Simulation summary

| Compound | Symmetry | System | Theory | Remark | Result |
|---|---|---|---|---|---|
| Zn$_{2}$SeTe | P-6m2 | - | DFT (r2SCAN) | - | average DOS within approximately ±0.2 eV of the Fermi level 0.185 states/eV per atom; avg. Fermi velocity v$_{F}$ 4.884 10⁵ m/s |
| AlB2P3 | Cmcm | - | rev-vdW-DF2 | doubtful | lattice parameter c 6.779 angstrom |
| Mo6Cr7 | R-3m | - | DFT-PBE | without LO-TO splitting | top zone-centre optical mode 386 cm-1 |
| HfTi$_{3}$Si$_{4}$ | Pmmm | +3% isotropic strain within the (001) plane | DFT (r2SCAN) | - | average DOS within approximately ±0.2 eV of the Fermi level 0.542 states/eV per atom; strain-induced change in total energy 14.79 meV atom⁻¹; mean biaxial stress (tension positive) 4.807 GPa |
| YGaAlN$_{3}$ | Imm2 | - | PET-OMat-S (machine-learned potential) | without LO-TO splitting | top zone-centre optical mode 607 cm-1 |
| Pb$_{3}$SnTi$_{2}$O$_{9}$ | Pmm2 | - | DFT-PBEsol | - | E$_{f}$ -2.07 eV/atom |
| HfSn3S8 | R-3m | - | MACE-MPA-0 (machine-learned potential) | - | E$_{f}$ -0.67 eV/atom |
| HfZr2Ta3N6 | Pmm2 | - | MACE-MPA-0 (machine-learned potential) | - | volume per atom 11.5 A^3/atom |
| Al$_{4}$P$_{2}$AsSb | Pmm2 | -2% isotropic strain within the (010) plane | PET-OMat-S (machine-learned potential) | without LO-TO splitting | top zone-centre optical mode 409 cm-1 |
| Zr$_{2}$WMoS$_{8}$ | Pm | +2% isotropic strain within the (001) plane | PBE+D3(BJ) | - | cell parameter a 5.976 angstrom; b 3.371 angstrom; lattice parameter c 11.82 angstrom; calculated density 5.095 g/cm^3; avg. NN distance r$_{NN}$ 2.456 angstrom; shortest Zr nearest-neighbour distance 2.533 angstrom |
| WPt | P4/mmm | -4.5% uniaxial strain along [110] | DFT-PBEsol | - | calculated electronic band gap 0.00 eV |
| Fe2SnBi3O8 | Ama2 | - | PBE+U | - | volume per atom 16.7 A^3/atom |